First-principles data

Within PW91, LiZn [Pmma] (remark: doubtful: it includes the strain energy of another functional's geometry) is found to have an energy of mixing from Li and Zn in the P63/mmc structure of -200.6 meV/atom.